DFT results

crystal; symmetry; system; theory; remark; result
hexagonal La₂O₃; P-3m1, No. 164; O vacancy complexed with a N substitutional on O, spin-1/2 complex with charge 0 and roughly Cs symmetry, on one O site with 6 bonds to La averaging 2.73 Å and another with 4 averaging 2.39 Å; PBEsol on HSE06 geometries; -; "integrated spin density summed over all La sites 0.76 electrons; integrated spin density summed over all N sites 0.02 electrons; integrated spin density summed over all O sites 0.22 electrons"
C2H4 adsorbed on Si-terminated HfSi(210) (axes b < c < a); -; -; detailed balance with unit sticking on RPBE//rev-vdW-DF2; the same calculation in rev-vdW-DF2 missed its lab check on binding energies; "log10 k_des (s⁻¹) at 200 °C 13.2; log10 k_des (s⁻¹) at 300 °C 13.5; log10 k_des (s⁻¹) at 400 °C 13.7"
HfO₂ in the orthorhombic Pbcn structure with 6.25% Sc on the cation sublattice and 1.56% charge-compensating vacancies on the O sublattice; -; epitaxially strained to the (001) plane of the polar phase at 0% biaxial strain, in its own lowest-energy orientation, single Hf₃₀Sc₂O₆₃ SQS; PBEsol; not checked against measurements; total energy difference with respect to the Pca2_1 ferroelectric film 88.7 meV per formula unit
amorphous In-Ga-Zn oxide (In:Ga:Zn = 3:2:1); -; "Ga atom (neighbours O at 1.84, 1.90, 1.93 and 1.95 Å; H at 1.69 Å; nearest metal Zn at 2.93 Å; 1.69 Å from the defect) at an O vacancy with one H 6.8 Å away (charge +1; as H on metal; the missing O was bonded to 2 In, 1 Ga and 1 Zn; the metals nearest to the vacant site are Zn at 1.9 Å, In at 1.9 Å, Ga at 2.3 Å, In at 2.5 Å and In at 3.4 Å)"; r²SCAN ΔSCF; "not checked against measurements; a learned potential made the glass; includes a lasting rearrangement of the glass; without the cell's charged background, about 0.2 eV higher per unit of positive charge"; ΔBE(Ga 2p) relative to the Ga mean in the defect-free film -0.45 eV
grain-boundary diffusion of Zn along the (10-11)[1-210] symmetric tilt boundary of hcp Ru; -; -; RPBE; the same calculation in r2SCAN missed its lab check; E_segr vs the solute in its ground-state site in bulk Ru (<0 = bound) -0.47 eV
alpha-quartz SiO₂; P3₂21, No. 154; Cu at an interstitial site complexed with a C substitutional on O, M_tot = 1 μ_B at q = +2, M_tot = 2 μ_B at q = +1; HSE06; "may be a broken-symmetry spin state; the spin is unsure; one vibration describes it poorly; such barriers missed their lab check, and real ones can be far lower"; "classical h⁺ capture barrier (CCD curve crossing, q_initial = +1) 0.01 eV; Marcus hole-capture barrier, q = +1 0.00 eV"
aqueous-phase [PdBr(H₂O)₃]+; -; SP-4 geometry, singlet spin state; B3LYP-D4/C-PCM with 12 explicit outer waters; -; "average Pd–Br bond length 2.449 angstrom; average palladium–water bond length 2.063 angstrom; hydrogen-bond number N_HB (donor: solute, acceptor: outer waters) 6; n_HB accepted from outer-shell waters 3"
SiH₃CH₃* dissociation to SiH₂CH₃* + H* on the Co/Si termination of CoSi(100), Cp-precovered at 1.9 nm⁻²; -; 1.56 nm² surface supercell; rev-vdW-DF2; "this method missed its lab check on clean surfaces' barriers; the clean surface's cell may differ in width"; change in apparent activation energy relative to the clean surface, both measured from the gas phase -0.06 eV
aqueous-phase HF₂⁻ attack cleaving the W–N linkage of the WO₂(OH)-NHWO₂OH cluster representing an oxidized tungsten nitride surface; -; pathway with the entering group first bound to the metal, at 1 M etchant with 3 more explicit waters; ωB97M-V/SMD//B3LYP-D4; "this method missed its lab check; the change with temperature is unreliable; the metal has fewer neighbors than in many solids, so may react far more easily than its film; the metal may hold too few waters; ωB97M-V's barriers on metals are below measured ones; forms with a further bridge, which can be much lower, were left out"; "activation free energy at 80 °C (largest rise from the reactants or any earlier minimum) 32.3 kJ mol⁻¹; log10 k (Eyring, per bond, k in s⁻¹, 80 °C, 1 M etchant) 8.1"
Ruddlesden-Popper Sr₄Ti₃O₁₀ with 1 La_Sr + 1 Na_Sr in a supercell of 2 formula units; -; lowest-energy ordering found, stress-free, P1 symmetry, axes from the undistorted Ruddlesden-Popper structure (a ≤ b), single-domain clamped crystal at 0 K; PBEsol; "the same calculation in r2SCAN+rVV10 missed its lab check; the Ruddlesden-Popper cell can't hold tilts that may lower it; the cell is polar, so this may be a frozen ferroelectric's response"; "relative permittivity ε_r in the a direction from the D–E chord between ±1 MV/cm 127; P_ind at 1 MV/cm along the less polarizable of +a and −a 10.99 μC cm⁻²; energy storage density (ESD) at 1 MV/cm in the stiffer of the ±a directions 5.00 J/cm³; P(1 MV/cm) − P(0) along a in the softer sense 11.38 μC cm⁻²; W_st (1 MV/cm, E ∥ a, softer sense) 5.17 J/cm³"
bulk AlF3; R-3c; etch reaction AlF3(s) + 3 iPrOH(g) → Al(OiPr)3(g) + 3 HF(g); RPBE//r²SCAN+rVV10; only r2SCAN+rVV10 has a lab check's verdict; net reaction energy per atom removed 3.57 eV
m-HfO₂; -; Y substitutional on Hf complexed with a W substitutional on Hf, charge -1, spin 1, about C1 symmetry, nucleus: W with 7 O at 1.99 to 2.19 Å, part of the defect and with the most spin; r²SCAN on HSE06 geometries; "transition-metal guests' couplings missed their lab check; the orbital term is left out, and may be large; the isotropic part lacks core polarization; in a test radical the isotropic part was over 25% off the all-electron value"; anisotropic ¹⁸³W hyperfine coupling constant b (A∥ = a + 2b) 8.73 MHz
TS-2 of aqueous F⁻ attack cleaving the Si–Si bond in Si(OH)₃-SiH₂SiH₃, a silicon cluster model; -; "3 further explicit waters, etchant at 1 mol/L, associative path; at this point: Si-Si breaks"; B3LYP-D4/C-PCM; -; "Si–Si distance to the leaving group 3.015 angstrom; unsigned wavenumber of the imaginary mode 104 cm⁻¹"
an Al vacancy near the interface of amorphous Al2O3 on amorphous InGaZnO4; -; 1.8 Å into the amorphous Al2O3 from interface 1; r2SCAN; "one site in one model; a metastable level in HSE06; the glass itself may hold the carrier; includes a wider rearrangement of the stack; the same calculation in HSE06 missed its lab check"; ε(-1/-2) − E_VBM, a-InGaZnO₄ 0.73 eV
hexagonal BN; -; B-on-N antisite complexed with an Al substitutional on B, at the measured lattice, charge +1, spin 1/2, about Cs symmetry, nucleus: N with 3 B at 1.45 to 1.47 Å, 2.41 Å from the atom with the most spin, mean of 2 alike; PBEsol on HSE06 geometries; -; "isotropic ¹⁴N hfcc 1.43 MHz; ¹⁴N anisotropic hyperfine constant b (A∥ = a + 2b) 1.69 MHz; ¹⁴N quadrupole coupling constant e²qQ/h -0.25 MHz; atomic spin population (Voronoi partitioning) 0.029 electrons"
the gas-phase abstraction Rh(MeCp)(chd) + NH2 → Rh(cyclo[CH2CHCHCHCHCH])(MeCp) + NH3; -; chd: 1,3-cyclohexadiene; ωB97M-V//ωB97X-D3(BJ); this method missed its lab check on transition metals' reaction enthalpies; "reaction enthalpy ΔH_r (298 K) -108.9 kJ mol⁻¹; Gibbs free energy change for the reaction at 100 °C and 1 bar -113.4 kJ mol⁻¹; Gibbs free energy change for the reaction at 200 °C and 1 bar -114.5 kJ mol⁻¹; Gibbs free energy change for the reaction at 300 °C and 1 bar -115.6 kJ mol⁻¹; Gibbs free energy change for the reaction at 400 °C and 1 bar -116.7 kJ mol⁻¹"
bulk solid phase of CuCl; F-43m; etch reaction CuCl(s) + 2 SMe2(g) → CuCl(SMe2)2(g); r²SCAN+rVV10; -; net reaction energy per atom removed -0.13 eV
orthorhombic NiSi; Pnma, No. 62; diffusion of interstitial I, kick-out configuration with I in place of Si at the energy minimum, transport along the fastest axis [010], 1 bar I2 atmosphere, hypothetical dilute solution with no compound forming; RPBE + harmonic transition-state theory on rescaled r²SCAN geometries and vibrations; "not checked against measurements; the lowest interstitial has a host atom off its site, which may take a high barrier to reach; the small cell strains the interstitial, raising its energy; the small cell strains the saddle, raising its energy; one saddle of the network is mostly a move of host atoms, with an assumed prefactor"; "log10 permeability in atoms/(m·s) at 100 °C -96.7; log10 permeability in atoms/(m·s) at 400 °C -46.0; log10 permeability in atoms/(m·s) at 800 °C -22.4"
Ge(100)-2×1 with the dangling bond of every dimer atom saturated by one H; -; etch step F2(g) → F (on a further Ge) + F (on the site's own Ge), with none of the surface's bonds parted, though Ge-Ge is stretched to 3.0 Å (the first reaction of F2 near the Ge-Ge back bond of (*Ge)2(*GeH)GeH), 1.28 nm² supercell; HSE06-D3(BJ)//r²SCAN+rVV10; "its electronic state is in doubt; its k-points omit Γ, so the gap may be too wide"; calculated post-reaction thin-slab bandgap (products adsorbed, surface states included) 0.32 eV
cubic ordered Mg₀.₇₅Cd₀.₂₅Te; P-43m, No. 215; As at an interstitial site, alloy with an ordered atomic arrangement; DD-RSH-CAM; -; "shortest As–Cd bond length, q = +1 2.58 angstrom; shortest As–Cd bond length, q = -1 2.57 angstrom"
a bilayer of WSiGeN4 (N-Ge-N-W-N-Si-N from the bottom) on WSi2N4 sliding from AbBcBbA BaAcAaB to AbBcBbA CbBaBbC stacking; -; sites lettered from the bottom, anions in capitals, strained to a common lattice; HSE06-D3(BJ) on r²SCAN+rVV10 geometries; not checked against measurements; "change in the vacuum-to-vacuum electric potential difference, top minus bottom -83.7 mV; switchable 2D polarisation (half the magnitude of the change in vertical dipole per unit area) 0.371 pC/m"
diamond (C); -; La substitutional, neutral charge state with 1 unpaired electron; HSE06 (partly with r²SCAN force constants) + T-matrix; "not checked against measurements; leaves out scattering by the defect's spin or reorientation; rough, as its electronic state depends on the k-points; the force constants are rough"; ν_res, lowest resonant scattering frequency of phonons, sharp or broad, from phase shifts 4.5 THz
single O₂ molecule in an interstitial position in amorphous 1:5 In-Ga oxide; -; located by a void, where at net charge 0 it sits as triplet molecular O₂, one end forming a 2.55 Å In–O bond and the other O free of metal bonds; HISS; "a learned potential made the glass; not checked against measurements, and a related check on crystals missed; one site in one model; includes a lasting rearrangement of the glass"; "transition level ε(0/−2) measured down from the CBM 1.41 eV; transition level ε(0/−1) measured down from the CBM 1.59 eV"
cubic Rh; Fm-3m, No. 225; Cl randomly substituted for Rh, N_defects/N_sites = 2.9/100; LDA on PBEsol geometries; -; electronic density of states at the Fermi energy, N(E_F) 1.2 states/(eV atom)